binary-encounter-Bethe (BEB) theory on G0W0 levels//ωB97X-D3(BJ) gives gaseous SnHEt2 (name: diethylhydridotin) (remark: this method missed its lab check) a peak total electron-impact ionisation cross-section of 17.5 Å².